DFT results

crystal; case; method; remark; result
Ge(100)-(2×1), with one Cl on each dimer atom, after adsorbing 3.1 O per nm²; reaction 1/2 O2(g) → O(surface), 1.28 nm² cell; rev-vdW-DF2//r²SCAN+rVV10; "r2SCAN+rVV10 missed its lab check on metals; a rebuilt layer, which a real surface needn't reach"; "mean reaction energy (from zero up to this coverage) -2.29 eV; mean reaction energy (from 1.6 per nm² up to this coverage) -2.19 eV"
hexagonal La2O3(0001), originally bare, after O-to-Br substitution of 0.8 O per nm² at 2 Br per replaced O; reaction O(surface) + Br2(g) → 2 Br(surface) + 1/2 O2(g), 1.20 nm² supercell; HSE06//r²SCAN+rVV10; not checked against measurements; mean reaction energy (from zero up to this coverage) -1.14 eV